Mo(NH3)P(PF3)3* → MoP(PF3)3* + NH3* on the Mo/N-terminated β-Mo2N(001) surface / harmonic transition-state theory on optB88-vdW//rev-vdW-DF2 (remark: the same calculation in rev-vdW-DF2 missed its lab check on barriers; the program warned about an electronic state) / base-10 logarithm of the per-site reverse rate constant in s⁻¹ at 300 °C and unit coverages 2.2